Simulation summary

Co (Fm-3m), O migration by the interstitial mechanism, ferromagnetic, under 1 bar of O2, as if the solution stayed dilute and no compound formed
functional: RPBE + harmonic transition-state theory
remark: this method missed its lab check on diffusivities
log10 permeability in atoms/(m·s) at 100 °C: 3.3
log10 permeability in atoms/(m·s) at 400 °C: 9.9
log10 permeability in atoms/(m·s) at 800 °C: 12.9

Ru (P63/mmc), B migration by the interstitial mechanism, in the fastest direction, along [001], under 1 bar each of B2H6 and H2, as if the solution stayed dilute and no compound formed
functional: PBEsol + harmonic transition-state theory on rescaled r²SCAN geometries and vibrations
remark: the same calculation in r2SCAN missed its lab check on diffusivities
log10 permeability in atoms/(m·s) at 100 °C: -8.9

Ni<sub>3</sub>Si (Pm-3m), migration of the H interstitial, H<sub>2</sub> pressure of 1 bar, dilute-solution approximation, neglecting tunneling and compound formation
functional: RPBE + harmonic transition-state theory on rescaled r²SCAN geometries and vibrations
remark: not checked against measurements
log10 permeability in atoms/(m·s) at 100 °C: 2.3
log10 permeability in atoms/(m·s) at 400 °C: 10.1
log10 permeability in atoms/(m·s) at 800 °C: 13.7

TaN (P-62m), F migration by the interstitial mechanism, on the way F takes a site of N and pushes that atom out, in the fastest direction, along [001], under 1 bar of F2, as if the solution stayed dilute and no compound formed
functional: r²SCAN + harmonic transition-state theory
remark: not checked against measurements; a lower path may have been missed; beyond the dilute limit, so only a formal value
log10 permeability in atoms/(m·s) at 100 °C: -28.1
log10 permeability in atoms/(m·s) at 400 °C: -7.5
log10 permeability in atoms/(m·s) at 800 °C: 2.0

Pt (Fm-3m), migration of the C interstitial, exposed to CH<sub>4</sub> and H<sub>2</sub> at 1 bar each, extrapolated from infinite dilution, ignoring compound formation
functional: r²SCAN+rVV10 + harmonic transition-state theory on rescaled r²SCAN geometries and vibrations
remark: the same calculation in r2SCAN missed its lab check on diffusivities; run without spin, though r2SCAN would give the crystal moments
log10 permeability in atoms/(m·s) at 100 °C: -21.8
log10 permeability in atoms/(m·s) at 400 °C: 0.4
log10 permeability in atoms/(m·s) at 800 °C: 10.9

AlRu (Pm-3m), migration of the He interstitial, p(He) = 1 bar, dilute-solution approximation, compound formation neglected
functional: RPBE + harmonic transition-state theory on rescaled r²SCAN geometries and vibrations
remark: not checked against measurements; the barrier differs much at the rougher settings that chose the path
log10 permeability in atoms/(m·s) at 100 °C: -52.9
log10 permeability in atoms/(m·s) at 400 °C: -21.9
log10 permeability in atoms/(m·s) at 800 °C: -7.6

Mo (Im-3m), migration of the N interstitial, exposed to NH<sub>3</sub> and H<sub>2</sub> at 1 bar each, extrapolated from infinite dilution, ignoring compound formation
functional: r²SCAN+rVV10 + harmonic transition-state theory on rescaled r²SCAN geometries and vibrations
remark: the same calculation in r2SCAN missed its lab check on diffusivities
log10 permeability in atoms/(m·s) at 100 °C: -3.1
log10 permeability in atoms/(m·s) at 400 °C: 8.8
log10 permeability in atoms/(m·s) at 800 °C: 14.6

Al (Fm-3m), O migration by the interstitial mechanism, under 1 bar each of H2O and H2, as if the solution stayed dilute and no compound formed
functional: RPBE + harmonic transition-state theory on rescaled r²SCAN geometries and vibrations
remark: the same calculation in r2SCAN missed its lab check on diffusivities; beyond the dilute limit, so only a formal value
log10 permeability in atoms/(m·s) at 100 °C: 17.0
log10 permeability in atoms/(m·s) at 400 °C: 18.8
log10 permeability in atoms/(m·s) at 800 °C: 19.8

Ni (Fm-3m), migration of the Cl interstitial, ferromagnetic state, at 1 bar HCl and 1 bar H<sub>2</sub>, dilute-solution approximation, ignoring compound formation
functional: r²SCAN + harmonic transition-state theory on rescaled RPBE geometries and vibrations
remark: not checked against measurements; this functional tends to overestimate metals' moments
log10 permeability in atoms/(m·s) at 100 °C: -68.9
log10 permeability in atoms/(m·s) at 400 °C: -30.5
log10 permeability in atoms/(m·s) at 800 °C: -12.6

AuAl2 (Fm-3m), N migration by the interstitial mechanism, under 1 bar each of NH3 and H2, as if the solution stayed dilute and no compound formed
functional: RPBE + harmonic transition-state theory on rescaled r²SCAN geometries and vibrations
remark: not checked against measurements
log10 permeability in atoms/(m·s) at 100 °C: -10.0
log10 permeability in atoms/(m·s) at 400 °C: 5.2
log10 permeability in atoms/(m·s) at 800 °C: 12.4

Ir (Fm-3m), B migration by the interstitial mechanism, under 1 bar each of B2H6 and H2, as if the solution stayed dilute and no compound formed
functional: r²SCAN+rVV10 + harmonic transition-state theory on rescaled r²SCAN geometries and vibrations
remark: the same calculation in r2SCAN missed its lab check on diffusivities
log10 permeability in atoms/(m·s) at 100 °C: -16.1

AlRh (Pm-3m), migration of the H interstitial, H<sub>2</sub> pressure of 1 bar, dilute-solution approximation, neglecting tunneling and compound formation
functional: r²SCAN+rVV10 + harmonic transition-state theory on rescaled r²SCAN geometries and vibrations
remark: not checked against measurements
log10 permeability in atoms/(m·s) at 100 °C: -4.4
log10 permeability in atoms/(m·s) at 400 °C: 6.3
log10 permeability in atoms/(m·s) at 800 °C: 11.2

ScAl<sub>3</sub> (Pm-3m), migration of the O interstitial, at 1 bar O<sub>2</sub>, assuming a dilute solution and no compound formation
functional: r²SCAN+rVV10 + harmonic transition-state theory on rescaled r²SCAN geometries and vibrations
remark: not checked against measurements; beyond the dilute limit, so only a formal value
log10 permeability in atoms/(m·s) at 100 °C: 52.8
log10 permeability in atoms/(m·s) at 400 °C: 37.4
log10 permeability in atoms/(m·s) at 800 °C: 30.2

Al<sub>3</sub>Ti (I4/mmm), migration of the F interstitial, along the fastest axis, parallel to the (001) plane, HF and H<sub>2</sub> partial pressures of 1 bar each, dilute-solution approximation, compound formation neglected
functional: r²SCAN+rVV10 + harmonic transition-state theory on rescaled r²SCAN geometries and vibrations
remark: not checked against measurements
log10 permeability in atoms/(m·s) at 100 °C: -1.7
log10 permeability in atoms/(m·s) at 400 °C: 6.8
log10 permeability in atoms/(m·s) at 800 °C: 10.9

W (Im-3m), migration of the I interstitial, at 1 bar I2, assuming a dilute solution and no compound formation
functional: PBEsol + harmonic transition-state theory on rescaled r²SCAN geometries and vibrations
remark: not checked against measurements; the small cell strains the interstitial, raising its energy; the small cell strains the saddle, raising its energy
log10 permeability in atoms/(m·s) at 100 °C: -174.9
log10 permeability in atoms/(m·s) at 400 °C: -89.4
log10 permeability in atoms/(m·s) at 800 °C: -49.7

PtAl2 (Fm-3m), F migration by the interstitial mechanism, under 1 bar of F2, as if the solution stayed dilute and no compound formed
functional: r²SCAN+rVV10 + harmonic transition-state theory on rescaled r²SCAN geometries and vibrations
remark: not checked against measurements; a lower, broken-up form of the interstitial isn't counted; one hop wasn't confirmed by a DFT saddle, so a barrier may be higher; in at least one functional the barrier is too small to resolve; beyond the dilute limit, so only a formal value
log10 permeability in atoms/(m·s) at 100 °C: 39.7
log10 permeability in atoms/(m·s) at 400 °C: 30.1
log10 permeability in atoms/(m·s) at 800 °C: 25.8

TiSi<sub>2</sub> (Cmcm), migration of the H interstitial, without tunneling correction, parallel to [100] (fastest direction), H<sub>2</sub> pressure of 1 bar, dilute-solution approximation, ignoring compound precipitation
functional: RPBE + harmonic transition-state theory on rescaled r²SCAN geometries and vibrations
remark: not checked against measurements
log10 permeability in atoms/(m·s) at 100 °C: -0.4
log10 permeability in atoms/(m·s) at 400 °C: 8.4
log10 permeability in atoms/(m·s) at 800 °C: 12.5

TiN (Fm-3m), migration of the Ar interstitial, at rest Ar takes a site of N and pushes that atom out, under 1 bar of Ar, as if the solution stayed dilute and no compound formed
functional: RPBE + harmonic transition-state theory on rescaled r²SCAN geometries and vibrations
remark: not checked against measurements; the small cell strains the interstitial, raising its energy; the small cell strains the saddle, raising its energy
log10 permeability in atoms/(m·s) at 100 °C: -199.3
log10 permeability in atoms/(m·s) at 400 °C: -103.7
log10 permeability in atoms/(m·s) at 800 °C: -59.3

Al<sub>2</sub>Cu (I4/mcm), migration of the F interstitial, parallel to [001] (fastest direction), F<sub>2</sub> pressure of 1 bar, dilute-solution approximation, ignoring compound precipitation
functional: r²SCAN+rVV10 + harmonic transition-state theory on rescaled r²SCAN geometries and vibrations
remark: not checked against measurements; beyond the dilute limit, so only a formal value
log10 permeability in atoms/(m·s) at 100 °C: 57.7
log10 permeability in atoms/(m·s) at 400 °C: 40.0
log10 permeability in atoms/(m·s) at 800 °C: 32.0

IrAl (Pm-3m), O migration by the interstitial mechanism, under 1 bar of O2, as if the solution stayed dilute and no compound formed
functional: PBEsol + harmonic transition-state theory on rescaled r²SCAN geometries and vibrations
remark: not checked against measurements; the real crystal is probably full of vacancies, unlike this ideal one
log10 permeability in atoms/(m·s) at 100 °C: 2.4
log10 permeability in atoms/(m·s) at 400 °C: 9.3
log10 permeability in atoms/(m·s) at 800 °C: 12.5

Hf (P6<sub>3</sub>/mmc), migration of the N interstitial, highest-D direction, near-isotropic, exposed to NH<sub>3</sub> and H<sub>2</sub> each at 1 bar, Henrian behavior and no compound precipitation assumed
functional: r²SCAN+rVV10 + harmonic transition-state theory on rescaled r²SCAN geometries and vibrations
remark: the same calculation in r2SCAN missed its lab check on diffusivities; beyond the dilute limit, so only a formal value
log10 permeability in atoms/(m·s) at 100 °C: 36.4
log10 permeability in atoms/(m·s) at 400 °C: 30.8
log10 permeability in atoms/(m·s) at 800 °C: 28.5

AlTi (P4/mmm), migration of the S interstitial, along [001], the fastest diffusion direction, p(H<sub>2</sub>S) = p(H<sub>2</sub>) = 1 bar, assuming a dilute solution and no compound formation
functional: r²SCAN+rVV10 + harmonic transition-state theory on rescaled r²SCAN geometries and vibrations
remark: not checked against measurements; run without spin, though r2SCAN would give the crystal moments
log10 permeability in atoms/(m·s) at 100 °C: -12.7
log10 permeability in atoms/(m·s) at 400 °C: 2.0
log10 permeability in atoms/(m·s) at 800 °C: 9.0

NiSi (Pnma), migration of the H interstitial, without tunneling correction, parallel to [010] (fastest direction), H<sub>2</sub> pressure of 1 bar, dilute-solution approximation, ignoring compound precipitation
functional: PBEsol + harmonic transition-state theory on rescaled r²SCAN geometries and vibrations
remark: not checked against measurements
log10 permeability in atoms/(m·s) at 100 °C: 3.4
log10 permeability in atoms/(m·s) at 400 °C: 10.4
log10 permeability in atoms/(m·s) at 800 °C: 13.8

Cu (Fm-3m), migration of the I interstitial, at rest I takes a site of Cu and pushes that atom out, under 1 bar of I2, as if the solution stayed dilute and no compound formed
functional: PBEsol + harmonic transition-state theory on rescaled r²SCAN geometries and vibrations
remark: not checked against measurements; the small cell strains the interstitial, raising its energy; the small cell strains the saddle, raising its energy
log10 permeability in atoms/(m·s) at 100 °C: -76.2
log10 permeability in atoms/(m·s) at 400 °C: -34.2
log10 permeability in atoms/(m·s) at 800 °C: -14.7

TiSi (Pnma), migration of the N interstitial, along [010], the fastest diffusion direction, p(NH<sub>3</sub>) = p(H<sub>2</sub>) = 1 bar, assuming a dilute solution and no compound formation
functional: PBEsol + harmonic transition-state theory on rescaled r²SCAN geometries and vibrations
remark: not checked against measurements
log10 permeability in atoms/(m·s) at 100 °C: -7.6
log10 permeability in atoms/(m·s) at 400 °C: 6.3
log10 permeability in atoms/(m·s) at 800 °C: 13.0